{"formula": "VTaGeC", "sg": "P-3m1", "xc": "DFT-r2SCAN", "magnetic moment [Bohr magnetons per atom]": 0.00}
{"formula": "Cd3Se2S", "sg": "Cc", "xc": "r²SCAN+rVV10", "magnetic moment [Bohr magnetons per atom]": 0.00}
{"formula": "epsilon-Ag2V4O11", "sg": "C2/m", "xc": "r²SCAN+D4", "magnetic moment [Bohr magnetons per atom]": 0.00}
{"formula": "Li3VCl6", "sg": "C2", "xc": "DFT-r2SCAN", "remark": "the magnetic order is undecided", "magnetic moment [Bohr magnetons per atom]": 0.20}